Calculated properties

When gaseous Co(iPr-amd)2 (name: bis(N,N'-diisopropylacetamidinato)cobalt) is calculated with ωB97M-V//ωB97X-D3(BJ) (remark: not a one-electron transition, so may not be a spectrum's first strong band), the Co 3d share of the orbital emptied by vertical ionization is 95 % and the root-mean-square radius of the orbital emptied by vertical ionization is 0.8 Å. When gaseous Co(CO)2(NO)(thf) (name: dicarbonyl(nitrosyl)(tetrahydrofuran)cobalt) is calculated with ωB97M-V//ωB97X-D3(BJ) (remark: spin-contaminated), the Co 3d share of the orbital emptied by vertical ionization is 52 %, the N 2p share of the orbital emptied by vertical ionization is 22 %, the O 2p share of the orbital emptied by vertical ionization is 18 %, the C 2p share of the orbital emptied by vertical ionization is 4 % and the root-mean-square radius of the orbital emptied by vertical ionization is 1.6 Å.